First-principles data

HSE06 hybrid DFT run on Sn5S3Se6Te in P3m1, on the lattice of Pt5S3Se6Te finished: density of states within about 0.4 eV of the Fermi energy = 0.198 states/eV per atom